Calculated properties

hydroxylated monoclinic HfO$_{2}$(-111) surface (2.3 terminal OH/nm², 2.3 bridging OH/nm²), surface Hf atom (bonded to 6 O, and to F of the adsorbate; 1.9 Å below the adsorbate-free surface's top heavy atom) beside intact adsorbed CHF3, coverage = 0.76/nm2
functional: r²SCAN ΔSCF on r²SCAN+rVV10 geometries
remark: its lab check passed, but had no case like this; less sure for a transition metal in a compound
core-level Hf 4f7/2 binding-energy shift (relative to the substrate's own line): 0.24 eV
initial-state part of the Hf 4f7/2 shift (relative to the substrate's own line): 0.15 eV
final-state (screening) part of the Hf 4f7/2 shift (relative to the substrate's own line): 0.09 eV